First-principles data

* orthorhombic IrF6: RPBE//rev-vdW-DF2 (remark: not checked against measurements; open d shells are described poorly without a U) E_form -1.43 eV per atom; vs experiment: formation enthalpy -580 kJ/mol (orthorhombic)
* bare (0001)-oriented β-Si3N4 surface, surface Si atom (bonded to 3 N, and to C of the adsorbate; 0.3 Å below the adsorbate-free surface's top heavy atom) beside the adsorbed product of the step SiMe3(NMe2) → SiMe3* + NMe2*, coverage 0.67 × 10¹⁴ cm⁻²: HSE06 ΔSCF on r2SCAN+rVV10 geometries (remark: its lab check passed, but had no case like this; the surface is metastable, as it has a lower form; the product may have lower forms) BE(Si 2p3/2) relative to E_vac of the surface prior to adsorption (single-line experimental calibration) 107.37 eV, EB(Si 2p3/2) − EB(substrate Si 2p3/2) 0.56 eV
* cleavage of iodine from surface-bound Al(CH3)3I, with Al(CH3)3 and I both staying adsorbed, on Al3Ti(110) terminated by aluminum: optB88-vdW//rev-vdW-DF2 (remark: this method puts whole depositions too far uphill) energy change of the surface reaction, each species adsorbed on its own -0.23 eV
* tetragonal BaTiO3 (P4mm), Cr_Ba, chemical potentials referenced to the elemental phases: r2SCAN with HSE06 band edges (remark: the perfect host is probably unstable at 0 K; not checked against measurements) ΔHf (EF = E_VBM + Eg/2) 3.31 eV, favored charge state for the Fermi level at the gap center 3 e
* α-quartz SiO2 (P3_221), Zr_Si-V_Si complex, charge -1, spin 1/2, about C1 symmetry, nucleus: Si with 4 O at 1.59 to 1.71 Å, 2.43 Å from the atom with the most spin: DD-PBE0 on HSE06 geometries spin-up minus spin-down electron count in the atom's Voronoi cell 0.003 electrons
* magnesium-doped HfO2 in the polar Pca2_1 phase, Mg on 3.12% of cation sites with compensating V_O on 1.56% of O sites, cell relaxed to zero stress, single Hf31MgO63 SQS, lowest-energy polarization inversion path found with no imposed uniformity, 32 f.u.: r2SCAN+rVV10 volume per cation at the transition state 32.85 Å3, computed band gap (at the transition state) 4.32 eV
* an O vacancy near the interface of amorphous SiO2 on amorphous InGaZnO4 (model 2), 1.2 Å into the amorphous InGaZnO4 from interface 1: r²SCAN (remark: one site in one model; one charge is only metastable; the glass itself may hold the carrier; the defect moves or rebonds away from this site; a nearby site is lower; a lower structure may be missing; the same calculation in HSE06 missed its lab check) (+2/+1) charge transition level above the a-InGaZnO4 VBM 1.81 eV, (+2/0) charge transition level above the a-InGaZnO4 VBM 1.55 eV
* monoclinic HfO2 (P2_1/c), N_O-H_i complex, O site surrounded by 3 Hf atoms averaging 2.08 Å away, m_tot(q = +1) = 1 μB, m_tot(q = 0) = 0 μB: r²SCAN (remark: one charge is never the lowest (negative U); from an extrapolated curve; such values missed their lab check) energy released on relaxing charge state +1 from the equilibrium geometry of charge state 0 to its own 0.91 eV, Huang–Rhys factor in charge state +1, starting from the geometry of charge state 0 25
* N_O with added H near the a-HfO2/a-InGaZn4O7 interface, 2.7 Å deep in a-InGaZn4O7, measured from interface 1: TASK (remark: one site in one model; the glass itself may hold the carrier; the passivant doesn't stay bonded at the defect; includes a wider rearrangement of the stack; the same calculation in HSE06 missed its lab check) (+4/0) charge transition level above the a-InGaZn4O7 VBM 0.66 eV
* a-Al2O3 with an OH site density of 7.2 sites/nm², reaction [C4H11O3Si]* + Mo(CO)6 → [C4H11O3Si]Mo(CO)5* + CO at a full inhibitor layer of butyltrihydroxysilane (bound by Si(nBu)(OH)3 + OH* → SiC4H11O3* + H2O; 3.6 per nm²), less one molecule per cell,, A = 1.11 nm², P = 10 Pa: transition-state theory on rev-vdW-DF2//r2SCAN+rVV10 (remark: not checked against measurements; one patch of a glass that a learned potential made; the reference layer relaxed to a lower form; the slab has a lower form; with estimated vibrations) log10 of the site-normalised net rate (s⁻¹) at 150 °C, parallel reactions not considered -10.9, log10 of the site-normalised net rate (s⁻¹) at 250 °C, parallel reactions not considered -8.8, log10 of the site-normalised net rate (s⁻¹) at 350 °C, parallel reactions not considered -7.4
* Ta-substituted 2H-MoS2 (P63/mmc, 2% of Mo replaced, N_Ta = 3.7×10²⁰ cm⁻³), bulk layered structure, periodically repeated neutral impurities, r2SCAN+rVV10 lattice of the pure host, spin-orbit coupling not included: r2SCAN on r2SCAN+rVV10 geometries (remark: not checked against measurements) valence band maximum minus Fermi energy for the pristine crystal with an equal number of holes in the rigid-band picture 0.241 eV, Fermi-level density of states N(EF) for the same number of holes in rigid host bands 2.3e+21 per eV per cm³
* H2O2 + Zr(OH)3(OSi(OH)3) → Zr(OH)3(OOH) + Si(OH)4 (in water), 1 M undissociated species in pure water, implicit solvent only: ωB97M-V/SMD//B3LYP-D4 (remark: checked against only a few measurements) G(products) − G(reactants) at 25 °C 10.5 kJ mol⁻¹, reaction electronic energy 11.4 kJ mol⁻¹